Simulation summary

Sr3V2O8 (space group C2) | DFT (PBEsol) (remark: without LO-TO splitting) | highest zone-center phonon 886 cm-1
Nb2SrBa3O9 (space group No. 164), Sc dopant on a Nb site, site fraction 1/4 | TASK | net spin moment of the cell 2.003 μB | largest spin moment on one atom 0.593 μB